Simulation summary

Formula  System  Functional  Remark  Result
gas-phase reaction BiMe2I → BiMe2 + I  -  a collision-limit estimate on CCSD(T)//PBE0-D3(BJ)  not checked against measurements  log10 of an upper bound on the high-pressure rate constant in s⁻¹ at 200 °C -8.1; log10 of an upper bound on the high-pressure rate constant in s⁻¹ at 300 °C -3.9; log10 of an upper bound on the high-pressure rate constant in s⁻¹ at 400 °C -0.9
gas-phase reaction [Li(NEt2)]2 → 2 Li(NEt2)  -  a collision-limit estimate on ωB97M(2)//PBE0-D3(BJ)  not checked against measurements  log10 of an upper bound on the high-pressure rate constant in s⁻¹ at 200 °C -4.7; log10 of an upper bound on the high-pressure rate constant in s⁻¹ at 300 °C -0.6; log10 of an upper bound on the high-pressure rate constant in s⁻¹ at 400 °C 2.2
gas-phase reaction TaCl4(OSiH3) → TaCl3(OSiH3) + Cl  -  a collision-limit estimate on ωB97M(2)//PBE0-D3(BJ)  not checked against measurements  log10 of an upper bound on the high-pressure rate constant in s⁻¹ at 200 °C -24.0; log10 of an upper bound on the high-pressure rate constant in s⁻¹ at 300 °C -16.8; log10 of an upper bound on the high-pressure rate constant in s⁻¹ at 400 °C -11.7
the gas-phase reaction Pt(CO)3(NH3) → Pt(CO)2(NH3) + CO  -  a collision-limit estimate on ωB97M-V//PBE0-D3(BJ)  not checked against measurements; at the collision or kT/h limit  log10 of an upper bound on the high-pressure rate constant in s⁻¹ at 400 °C 13.1
the gas-phase reaction AlCl2(NHtBu) → AlCl2 + NHtBu  -  a collision-limit estimate on PBE0-D3(BJ)  not checked against measurements  log10 of an upper bound on the high-pressure rate constant in s⁻¹ at 200 °C -24.0; log10 of an upper bound on the high-pressure rate constant in s⁻¹ at 300 °C -16.3; log10 of an upper bound on the high-pressure rate constant in s⁻¹ at 400 °C -10.9
gas-phase reaction ReCl → Re + Cl  -  a collision-limit estimate on ωB97M(2)//PBE0-D3(BJ)  not checked against measurements; a ground state's spin is unsure  log10 of an upper bound on the high-pressure rate constant in s⁻¹ at 200 °C -19.2; log10 of an upper bound on the high-pressure rate constant in s⁻¹ at 300 °C -13.3; log10 of an upper bound on the high-pressure rate constant in s⁻¹ at 400 °C -9.1
gas-phase reaction Zr(NMe2)2(OiPr)2 → Zr(NMe2)(OiPr)2 + NMe2  -  a collision-limit estimate on CCSD(T)//PBE0-D3(BJ)  not checked against measurements  log10 of an upper bound on the high-pressure rate constant in s⁻¹ at 200 °C -20.1; log10 of an upper bound on the high-pressure rate constant in s⁻¹ at 300 °C -13.1; log10 of an upper bound on the high-pressure rate constant in s⁻¹ at 400 °C -8.2
gas-phase reaction [BaMe2]2 → 2 BaMe2  -  a collision-limit estimate on r2SCAN-D4//PBE0-D3(BJ)  not checked against measurements  log10 of an upper bound on the high-pressure rate constant in s⁻¹ at 200 °C -1.6; log10 of an upper bound on the high-pressure rate constant in s⁻¹ at 300 °C 2.1; log10 of an upper bound on the high-pressure rate constant in s⁻¹ at 400 °C 4.7
gas-phase reaction PH2(tBu) → PH(tBu) + H  -  a collision-limit estimate on CCSD(T)//PBE0-D3(BJ)  not checked against measurements  log10 of an upper bound on the high-pressure rate constant in s⁻¹ at 200 °C -20.7; log10 of an upper bound on the high-pressure rate constant in s⁻¹ at 300 °C -14.1; log10 of an upper bound on the high-pressure rate constant in s⁻¹ at 400 °C -9.5
the gas-phase reaction Fe(dmamp)3 → Fe(dmamp)2 + dmamp  dmamp: 1-dimethylamino-2-methyl-2-propoxo  a collision-limit estimate on ωB97M(2)//PBE0-D3(BJ)  not checked against measurements; a ground state's spin is unsure  log10 of an upper bound on the high-pressure rate constant in s⁻¹ at 200 °C -7.4; log10 of an upper bound on the high-pressure rate constant in s⁻¹ at 300 °C -2.3; log10 of an upper bound on the high-pressure rate constant in s⁻¹ at 400 °C 1.3
gas-phase reaction Hf(nPr)4 → Hf(nPr)3 + nPr  -  a collision-limit estimate on CCSD(T)//PBE0-D3(BJ)  not checked against measurements  log10 of an upper bound on the high-pressure rate constant in s⁻¹ at 200 °C -15.3; log10 of an upper bound on the high-pressure rate constant in s⁻¹ at 300 °C -9.0; log10 of an upper bound on the high-pressure rate constant in s⁻¹ at 400 °C -4.6
the gas-phase reaction AlMe3(PH3) → AlMe3 + PH3  -  a collision-limit estimate on r2SCAN-D4//PBE0-D3(BJ)  not checked against measurements  log10 of an upper bound on the high-pressure rate constant in s⁻¹ at 200 °C 12.3
gas-phase reaction [NbI5]2 → 2 NbI5  -  a collision-limit estimate on r2SCAN-D4//PBE0-D3(BJ)  not checked against measurements; at the collision or kT/h limit  log10 of an upper bound on the high-pressure rate constant in s⁻¹ at 200 °C 13.0; log10 of an upper bound on the high-pressure rate constant in s⁻¹ at 300 °C 13.1
gas-phase reaction GaEt3(NMe3) → GaEt3 + NMe3  -  a collision-limit estimate on CCSD(T)//PBE0-D3(BJ)  not checked against measurements  log10 of an upper bound on the high-pressure rate constant in s⁻¹ at 200 °C 8.7; log10 of an upper bound on the high-pressure rate constant in s⁻¹ at 300 °C 10.4; log10 of an upper bound on the high-pressure rate constant in s⁻¹ at 400 °C 11.5
gas-phase reaction InMe2(OtBu) → InMe2 + OtBu  -  a collision-limit estimate on r2SCAN-D4//PBE0-D3(BJ)  not checked against measurements  log10 of an upper bound on the high-pressure rate constant in s⁻¹ at 200 °C -15.5; log10 of an upper bound on the high-pressure rate constant in s⁻¹ at 300 °C -9.3; log10 of an upper bound on the high-pressure rate constant in s⁻¹ at 400 °C -5.0
gas-phase reaction InMe2(acac) → InMe(acac) + Me  acac: acetylacetonato  a collision-limit estimate on ωB97M-V//PBE0-D3(BJ)  not checked against measurements  log10 of an upper bound on the high-pressure rate constant in s⁻¹ at 200 °C -12.6; log10 of an upper bound on the high-pressure rate constant in s⁻¹ at 300 °C -7.1; log10 of an upper bound on the high-pressure rate constant in s⁻¹ at 400 °C -3.3
gas-phase reaction SnCl2(OH)2 → SnCl2(OH) + OH  -  a collision-limit estimate on PBE0-D3(BJ)  not checked against measurements  log10 of an upper bound on the high-pressure rate constant in s⁻¹ at 200 °C -19.7; log10 of an upper bound on the high-pressure rate constant in s⁻¹ at 300 °C -13.1; log10 of an upper bound on the high-pressure rate constant in s⁻¹ at 400 °C -8.5
gas-phase reaction InBr3(AsH3) → InBr3 + AsH3  -  a collision-limit estimate on ωB97M-V//PBE0-D3(BJ)  not checked against measurements  log10 of an upper bound on the high-pressure rate constant in s⁻¹ at 200 °C 11.6; log10 of an upper bound on the high-pressure rate constant in s⁻¹ at 300 °C 12.5
gas-phase reaction InCl2(dmae) → InCl2 + dmae  dmae: 2-dimethylaminoethoxo  a collision-limit estimate on ωB97M(2)//PBE0-D3(BJ)  not checked against measurements  log10 of an upper bound on the high-pressure rate constant in s⁻¹ at 200 °C -23.9; log10 of an upper bound on the high-pressure rate constant in s⁻¹ at 300 °C -16.1; log10 of an upper bound on the high-pressure rate constant in s⁻¹ at 400 °C -10.7
gas-phase reaction Ti(OMe)4(NH3) → Ti(OMe)4 + NH3  -  a collision-limit estimate on ωB97M(2)//PBE0-D3(BJ)  not checked against measurements  log10 of an upper bound on the high-pressure rate constant in s⁻¹ at 200 °C 12.1; log10 of an upper bound on the high-pressure rate constant in s⁻¹ at 300 °C 12.9
gas-phase reaction SbCl2(OH) → SbCl2 + OH  -  a collision-limit estimate on PBE0-D3(BJ)  not checked against measurements  log10 of an upper bound on the high-pressure rate constant in s⁻¹ at 200 °C -20.2; log10 of an upper bound on the high-pressure rate constant in s⁻¹ at 300 °C -13.6; log10 of an upper bound on the high-pressure rate constant in s⁻¹ at 400 °C -9.0
gas-phase reaction SnCl3(OPh) → SnCl3 + OPh  -  a collision-limit estimate on r2SCAN-D4//PBE0-D3(BJ)  not checked against measurements  log10 of an upper bound on the high-pressure rate constant in s⁻¹ at 200 °C -3.9; log10 of an upper bound on the high-pressure rate constant in s⁻¹ at 300 °C 0.2; log10 of an upper bound on the high-pressure rate constant in s⁻¹ at 400 °C 3.0
the gas-phase reaction Co(acac)(C2H4)2 → Co(C2H4)2 + acac  acac: acetylacetonato  a collision-limit estimate on PBE0-D3(BJ)  not checked against measurements; a ground state's spin is unsure  log10 of an upper bound on the high-pressure rate constant in s⁻¹ at 200 °C -17.4; log10 of an upper bound on the high-pressure rate constant in s⁻¹ at 300 °C -11.0; log10 of an upper bound on the high-pressure rate constant in s⁻¹ at 400 °C -6.4
gas-phase reaction HfF4(OH2) → HfF4 + H2O  -  a collision-limit estimate on r2SCAN-D4//PBE0-D3(BJ)  not checked against measurements  log10 of an upper bound on the high-pressure rate constant in s⁻¹ at 200 °C 8.2; log10 of an upper bound on the high-pressure rate constant in s⁻¹ at 300 °C 9.5; log10 of an upper bound on the high-pressure rate constant in s⁻¹ at 400 °C 10.4
gas-phase reaction [Zn(SH)2]2 → 2 Zn(SH)2  -  a collision-limit estimate on r2SCAN-D4//PBE0-D3(BJ)  not checked against measurements  log10 of an upper bound on the high-pressure rate constant in s⁻¹ at 200 °C 7.1; log10 of an upper bound on the high-pressure rate constant in s⁻¹ at 300 °C 9.1; log10 of an upper bound on the high-pressure rate constant in s⁻¹ at 400 °C 10.5
gas-phase reaction GaH3(C2H4) → GaH3 + C2H4  -  a collision-limit estimate on PBE0-D3(BJ)  not checked against measurements; a ligand is only loosely held  log10 of an upper bound on the high-pressure rate constant in s⁻¹ at 200 °C 11.7; log10 of an upper bound on the high-pressure rate constant in s⁻¹ at 300 °C 12.5; log10 of an upper bound on the high-pressure rate constant in s⁻¹ at 400 °C 12.9
gas-phase reaction Y(tBu)3 → Y(tBu)2 + tBu  -  a collision-limit estimate on r2SCAN-D4//PBE0-D3(BJ)  not checked against measurements  log10 of an upper bound on the high-pressure rate constant in s⁻¹ at 200 °C -2.9; log10 of an upper bound on the high-pressure rate constant in s⁻¹ at 300 °C 1.1; log10 of an upper bound on the high-pressure rate constant in s⁻¹ at 400 °C 4.0
gas-phase reaction Fe(CO)4(N2) → Fe(CO)3(N2) + CO  -  a collision-limit estimate on ωB97M(2)//PBE0-D3(BJ)  not checked against measurements; far from the other functionals; a ground state's spin is unsure  log10 of an upper bound on the high-pressure rate constant in s⁻¹ at 200 °C -3.8; log10 of an upper bound on the high-pressure rate constant in s⁻¹ at 300 °C 0.3; log10 of an upper bound on the high-pressure rate constant in s⁻¹ at 400 °C 3.2
gas-phase reaction RuCl4 → RuCl3 + Cl  -  a collision-limit estimate on CCSD(T)//PBE0-D3(BJ)  not checked against measurements; a ground state's spin is unsure; the program warned about an electronic state  log10 of an upper bound on the high-pressure rate constant in s⁻¹ at 200 °C -9.2; log10 of an upper bound on the high-pressure rate constant in s⁻¹ at 300 °C -4.4; log10 of an upper bound on the high-pressure rate constant in s⁻¹ at 400 °C -1.1
gas-phase reaction ZrF3(OH) → ZrF2(OH) + F  -  a collision-limit estimate on PBE0-D3(BJ)  not checked against measurements  log10 of an upper bound on the high-pressure rate constant in s⁻¹ at 200 °C -53.0; log10 of an upper bound on the high-pressure rate constant in s⁻¹ at 300 °C -40.8; log10 of an upper bound on the high-pressure rate constant in s⁻¹ at 400 °C -32.2
gas-phase reaction GeMeF3 → GeMeF2 + F  -  a collision-limit estimate on ωB97M-V//PBE0-D3(BJ)  not checked against measurements  log10 of an upper bound on the high-pressure rate constant in s⁻¹ at 200 °C -40.9; log10 of an upper bound on the high-pressure rate constant in s⁻¹ at 300 °C -30.7; log10 of an upper bound on the high-pressure rate constant in s⁻¹ at 400 °C -23.5
gas-phase reaction InCl3(NMe3) → InCl3 + NMe3  -  a collision-limit estimate on ωB97M(2)//PBE0-D3(BJ)  not checked against measurements  log10 of an upper bound on the high-pressure rate constant in s⁻¹ at 200 °C 1.5; log10 of an upper bound on the high-pressure rate constant in s⁻¹ at 300 °C 4.5; log10 of an upper bound on the high-pressure rate constant in s⁻¹ at 400 °C 6.6